First-principles data

crystal, symmetry, system, theory, result, lab value
GeO4Sc2, No. 227, at 4 GPa, DD-PBE0, calculated band gap 3.20 eV, -
AgLuO2, No. 194, -, r2SCAN meta-GGA, bulk modulus 124 GPa, -
K4NiPdS4, No. 12, "-3.6% biaxial strain parallel to (001), zero out-of-plane strain", DD-r2SCANH, calculated smallest direct gap 3.130 eV, -
CuNi3Pt4, No. 123, at 10 GPa, DFT (PBEsol), net magnetic moment 0.39 μB/atom, -
PtZn8, No. 139, ε_biax = -1% in the (001) plane, r2SCAN meta-GGA, "density of states within about 0.2 eV of the Fermi level 0.241 states/eV per atom; mean in-plane stress, positive in tension -1.302 GPa", -
S8TaW3, No. 187, -, HSE06+D3(BJ), density of states within about 0.4 eV of the Fermi level 0.146 states/eV per atom, -
WY2, No. 139, -, AM05, volume 25.2 Å³/atom, -
HfRh3Zr2, No. 71, ε_biax = -0.5% in the (001) plane, OFR2, "density of states within about 0.2 eV of the Fermi level 0.432 states/eV per atom; energy relative to the unstrained cell 0.869 meV/atom; mean in-plane stress, positive in tension -1.490 GPa", -
Ba3Ge2O6Sr, No. 164, ε_biax = +1% in the (10-10) plane, DFT (PBEsol), "hole mass (harmonic mean over directions) 0.968 m_e; energy relative to the unstrained cell 0.888 meV/atom; mean in-plane stress, positive in tension 0.860 GPa", -
chalcopyrite ZnSnP2, I-42d, +3% biaxial strain in the (110) plane, HSE06 hybrid DFT, volume 23.8 Å³/atom, -
KMg2F5, Immm, -, PET-MAD-S 1.6 (machine-learned potential), volume 11.5 Å³/atom, -
O8Pd4Sr, No. 166, -, CHGNet 0.3.0 (machine-learned potential), elastic constant C11 166.1 GPa; elastic constant C12 79.23 GPa; elastic constant C13 36.79 GPa; elastic constant C33 64.28 GPa; elastic constant C44 -1.88 GPa, -
As4HfNi4Zr2, No. 6, -, DFT (PBEsol), reflectance at 589 nm 51.29 %; refractive index at 589 nm 3.531; extinction coefficient at 589 nm 2.910; refractive index at 193 nm 2.078; extinction coefficient at 193 nm 2.214, -
titanium dioxide (TiO2), No. 194, -, DFT (PBEsol), onset of strong absorption (10 per μm) 3.565 eV; reflectance at 589 nm 10.31 %; refractive index at 589 nm 1.946; extinction coefficient at 589 nm 0.000; refractive index at 193 nm 1.673; extinction coefficient at 193 nm 0.490, "TiO2 (phase not stated): refractive index 2.9 (at 488 nm, 298 K)"
CaLi4P2, No. 65, -, r2SCAN+D3(BJ), formation energy -0.72 eV/atom, -
AgCu8, C2/m, -, EAM (force field), lowest optical phonon at the zone centre (negative if imaginary) 99.26 cm⁻¹, -